DFT results

| crystal | system | method | remark | ETS relative to the separated reactants [eV] | change in transition-state energy on inhibition, inhibited minus uninhibited, most favourable site on each surface [eV] |
|---|---|---|---|---|---|
| bare ruthenium(0001) | reaction Ru(tmm)(CO)3 → Ru(tmm)(CO)2* + CO* (Ru(tmm)(CO)3 = tricarbonyl(trimethylenemethane)ruthenium) at a full inhibitor layer of benzoic acid (bound by PhCOOH → C7H5O2* + ½ H2; 1.9 per nm²), A = 1.57 nm² per cell | optB88-vdW//r²SCAN+rVV10 | not checked against measurements; the inhibitors move aside, over an unknown barrier; the top is only an upper limit; the top may be a constrained point on the way into the layer | 1.27 | 4.42 |